DFT results

tetragonal Al5 P4 Sb1 [I-4, #82] by rev-vdW-DF2 (remark: doubtful: it includes the strain energy of another functional's geometry) -> formation energy -0.54 eV per atom